Computed values

Within DFT-r2SCAN, CaMgSiO4 olivine is found to have a quadrupole coupling size (Mg) of 6.53 MHz, a highest NQR line (Mg) of 1.89 MHz, a field gradient Vzz (Si) of -2.16 ×10²¹ V/m² and a field gradient's asymmetry (Si) of 0.47.